Calculations on the (11-1) face of ordered CdSiSb1.5P0.5 (C2) with r²SCAN yield a surface energy of 0.5 J/m². Calculations on the (110) face of samarium stannate (Sm2Sn2O7) (Fd-3m) with r²SCAN (remark: may be polar) yield a surface energy of 1.7 J/m².